DFT results

Compound & Symmetry & Theory & Result \\
\hline
C15H15N3O2S & P-1 & r2SCAN+rVV10 & nearest neighbours (C–S) 1.69 Å \\
BaIn3 & Cmcm & DFT (r2SCAN) & nearest neighbours (In–In) 3.07 Å; nearest neighbours (Ba–In) 3.51 Å \\
CMn6N & R-3 & DFT (r2SCAN) & nearest neighbours (Mn–C) 2.00 Å; nearest neighbours (Mn–N) 2.00 Å \\
CeO6PdRa2 & Fm-3m & DFT (r2SCAN) & nearest neighbours (Pd–O) 2.03 Å; nearest neighbours (Ce–O) 2.22 Å; nearest neighbours (Ra–O) 3.00 Å \\
LaY2Ni4Al2 & C2/m & DFT (r2SCAN) & nearest neighbours (Ni–Al) 2.42 Å; nearest neighbours (La–Ni) 2.80 Å; nearest neighbours (Y–Ni) 2.81 Å \\
Au3BaSr3 & Cmcm & DFT (r2SCAN) & nearest neighbours (Sr–Au) 3.10 Å; nearest neighbours (Ba–Au) 3.16 Å \\
As3Cd3CsMg & Pmm2 & r2SCAN+rVV10 & nearest neighbours (Cd–As) 2.65 Å; nearest neighbours (Mg–As) 2.67 Å; nearest neighbours (Cs–As) 3.83 Å \\
Ge3PRh6Zr & P-6m2 & DFT (r2SCAN) & nearest neighbours (Rh–P) 2.36 Å; nearest neighbours (Rh–Ge) 2.40 Å; nearest neighbours (Zr–Ge) 3.03 Å \\
Au2InY5 & I4/mcm & DFT (r2SCAN) & nearest neighbours (Y–Au) 3.00 Å; nearest neighbours (Y–In) 3.32 Å \\
As4Ni2Pt2Zr3 & Pm & DFT (r2SCAN) & nearest neighbours (Ni–As) 2.35 Å; nearest neighbours (Pt–As) 2.47 Å; nearest neighbours (Zr–As) 2.63 Å; nearest neighbours (Zr–Ni) 2.77 Å \\
Ag6PdY2 & C2/m & DFT (r2SCAN) & nearest neighbours (Y–Pd) 2.83 Å; nearest neighbours (Ag–Ag) 2.89 Å \\
Ga4IrRh3 & P4/mmm & DFT (r2SCAN) & nearest neighbours (Rh–Ga) 2.60 Å; nearest neighbours (Ir–Ga) 2.61 Å \\
Cu5In2S7 & C2 & DFT (r2SCAN) & nearest neighbours (Cu–S) 2.26 Å; nearest neighbours (In–S) 2.47 Å \\
Sc5TiZn4 & P4/mmm & DFT (r2SCAN) & nearest neighbours (Sc–Zn) 2.87 Å; nearest neighbours (Sc–Ti) 3.06 Å \\
AuSr5Zn4 & P4/mmm & DFT (r2SCAN) & nearest neighbours (Sr–Au) 3.31 Å; nearest neighbours (Sr–Zn) 3.34 Å \\
Ag2InMg & P4/mmm & DFT (r2SCAN) & nearest neighbours (Mg–Ag) 2.86 Å; nearest neighbours (Ag–In) 2.98 Å \\
InNb4S8 & F-43m & DFT (r2SCAN) & nearest neighbours (Nb–S) 2.42 Å; nearest neighbours (In–S) 2.45 Å \\
Ga4GeSe7 & Pc & r2SCAN+rVV10 & nearest neighbours (Ga–Se) 2.34 Å; nearest neighbours (Ge–Se) 2.58 Å \\
Br6CeLiPb & P-31c & r2SCAN+U & nearest neighbours (Li–Br) 2.77 Å; nearest neighbours (Ce–Br) 2.92 Å; nearest neighbours (Pb–Br) 3.05 Å \\
C8H13NO2 & P21 & r2SCAN+rVV10 & nearest neighbours (H–N) 1.03 Å; nearest neighbours (C–H) 1.09 Å; nearest neighbours (C–O) 1.21 Å \\
AuPt9Sn2 & P4/mmm & DFT (r2SCAN) & nearest neighbours (Pt–Sn) 2.79 Å; nearest neighbours (Pt–Pt) 2.82 Å; nearest neighbours (Pt–Au) 2.83 Å \\
I6Rb2TiTl & P-1 & r2SCAN+U+rVV10 & nearest neighbours (Ti–I) 2.79 Å; nearest neighbours (Tl–I) 3.36 Å; nearest neighbours (Rb–I) 3.68 Å \\
Nb3RhIr2 & P4/mmm & DFT (r2SCAN) & nearest neighbours (Nb–Ir) 2.79 Å; nearest neighbours (Nb–Rh) 2.79 Å \\
BaZn2Al & Cmcm & DFT (r2SCAN) & nearest neighbours (Zn–Al) 2.56 Å; nearest neighbours (Ba–Al) 3.51 Å \\